First-principles data

r2SCAN+rVV10 predicts that Cr2AlC (0001) on top of KAlF4 (001) (remark: this method failed a lab check: work of separation) has a work of separation (WoS) of 0.13 J/m^2.
r2SCAN gives HfO2 with a crystalline Zr3NbC4 overlayer (remark: a learned potential made the glass; this method failed its lab check) a WF_eff of 4.194 eV.
r2SCAN+rVV10 with HSE06 band edges gives a film of TaNi2 (112) on LaBO3 (101) (remark: this method failed a lab check: a barrier's change between two metals on one substrate) an electron barrier height of 2.33 eV and a hole barrier height of 4.41 eV.
r2SCAN+rVV10 with HSE06 band edges gives a film of Li (110) on CaMgC2O6 (10-14) (remark: this method failed a lab check: a barrier's change between two metals on one substrate) an electron barrier height of 1.32 eV and a hole barrier height of 5.88 eV.